We ran GGA-PBEsol on a neutral vacancy on the antimony sublattice in NaSbO$_2$ (C2/c) (32-atom cell, from the pure elements) (remark: doubtful: a reported test of magnetic order or of stability may not show what is said of it) and found that its E$_f$ is 2.3 eV.
When a neutral vacancy on the carbon sublattice (next to 6 Ta) in TaNbCN (P3m1) (32-atom cell, from the pure elements) is calculated with GGA-PBEsol, the E$_f$ is 1.5 eV.
When a neutral vacancy on the tellurium sublattice (site 2 of 5) in BiSb$_3$STe$_5$ (Cm) (30-atom cell, from the pure elements) is calculated with PET-OMat-S+D3(BJ) (machine-learned potential), the E$_f$ is 1.4 eV.
When a neutral strontium-on-barium antisite defect (next to 8 Ba) in ordered Ba$_{0.75}$Sr$_{0.25}$ (Fm-3m) (32-atom cell, Ba-rich) is calculated with PET-OMat-S (machine-learned potential), the E$_f$ is 0.0 eV.
We ran PET-OMAD-S (machine-learned potential) on a neutral vacancy on the titanium sublattice in TiNbAl$_6$ (Cmmm) (32-atom cell, from the pure elements) and found that its E$_f$ is 2.4 eV.
When a neutral lead-on-europium antisite defect in EuPbTe$_2$ (R-3m) (28-atom cell, from the pure elements) is calculated with GGA-PBE, the E$_f$ is 2.5 eV.
We ran r²SCAN on a neutral vacancy on the palladium sublattice in Li$_2$CdPd (Fm-3m) (32-atom cell, from the pure elements) and found that its E$_f$ is 1.2 eV.
We ran PET-OMat-S (machine-learned potential) on a neutral vacancy on the nitrogen sublattice (next to 3 Si) in HfSi$_5$N$_8$ (I-4) (28-atom cell, from the pure elements) and found that its E$_f$ is 4.3 eV.